BaSn₂F₁₀ (C2/c); r2SCAN; electron mass (along b) 0.63 m_e; electron mass (at 14° from [101]) 0.70 m_e; electron mass (along [10−1]) 0.76 m_e
BaTe (P63/mmc); r²SCAN+rVV10; electron mass (in the ab plane) 0.43 m_e; electron mass (along c) 0.51 m_e